Simulation summary

TiMoSeTe3 in P-6m2 by LAK -> DOS near EF (about ±0.4 eV) 0.422 states/eV per atom